Within ωB97M-V//ωB97X-D3(BJ), gaseous SeH(OiPr) (name: hydrido(isopropoxo)selenium) is found to have a O 2p share of the extra electron's orbital in the relaxed anion of 60 %, a Se 4p share of the extra electron's orbital in the relaxed anion of 28 %, a C 2p share of the extra electron's orbital in the relaxed anion of 4 % and a root-mean-square radius of the extra electron's orbital in the relaxed anion of 1.9 Å.
Within ωB97M-V//ωB97X-D3(BJ), gaseous RuO2F2 (name: difluorodioxoruthenium) is found to have a O 2p share of the extra electron's orbital in the relaxed anion of 48 %, a Ru 4d share of the extra electron's orbital in the relaxed anion of 46 %, a F 2p share of the extra electron's orbital in the relaxed anion of 4 % and a root-mean-square radius of the extra electron's orbital in the relaxed anion of 1.4 Å.
Within ωB97M-V//ωB97X-D3(BJ), gaseous OCH3 (name: methoxy radical) is found to have a O 2p share of the extra electron's orbital in the relaxed anion of 81 %, a H 1s share of the extra electron's orbital in the relaxed anion of 16 % and a root-mean-square radius of the extra electron's orbital in the relaxed anion of 1.3 Å.
Within ωB97M-V//ωB97X-D3(BJ), gaseous AlO2 (name: aluminium dioxide) is found to have a O 2p share of the extra electron's orbital in the relaxed anion of 95 % and a root-mean-square radius of the extra electron's orbital in the relaxed anion of 1.6 Å.
gaseous PO2Br (name: bromodioxophosphorus) was studied in ωB97M-V//ωB97X-D3(BJ), where its O 2p share of the extra electron's orbital in the relaxed anion equals 31 %, its P 3s share of the extra electron's orbital in the relaxed anion equals 22 %, its Br 4p share of the extra electron's orbital in the relaxed anion equals 21 %, its P 3p share of the extra electron's orbital in the relaxed anion equals 17 %, its share of the extra electron's orbital in the relaxed anion that lies outside the free atoms' occupied shells equals 8 % and its root-mean-square radius of the extra electron's orbital in the relaxed anion equals 1.9 Å.
gaseous IrO4 (name: iridium tetroxide) was studied in ωB97M-V//ωB97X-D3(BJ), where its O 2p share of the extra electron's orbital in the relaxed anion equals 64 %, its Ir 5d share of the extra electron's orbital in the relaxed anion equals 35 % and its root-mean-square radius of the extra electron's orbital in the relaxed anion equals 1.6 Å.
gaseous TeO2Br (name: bromodioxotellurium) was studied in ωB97M-V//ωB97X-D3(BJ), where its O 2p share of the extra electron's orbital in the relaxed anion equals 63 %, its Br 4p share of the extra electron's orbital in the relaxed anion equals 15 %, its Te 5s share of the extra electron's orbital in the relaxed anion equals 9 %, its Te 5p share of the extra electron's orbital in the relaxed anion equals 9 %, its share of the extra electron's orbital in the relaxed anion that lies outside the free atoms' occupied shells equals 4 % and its root-mean-square radius of the extra electron's orbital in the relaxed anion equals 2.0 Å.
gaseous SO2F (name: fluorodioxosulfur) was studied in ωB97M-V//ωB97X-D3(BJ), where its O 2p share of the extra electron's orbital in the relaxed anion equals 55 %, its S 3p share of the extra electron's orbital in the relaxed anion equals 15 %, its S 3s share of the extra electron's orbital in the relaxed anion equals 15 %, its F 2p share of the extra electron's orbital in the relaxed anion equals 9 %, its share of the extra electron's orbital in the relaxed anion that lies outside the free atoms' occupied shells equals 6 % and its root-mean-square radius of the extra electron's orbital in the relaxed anion equals 1.6 Å.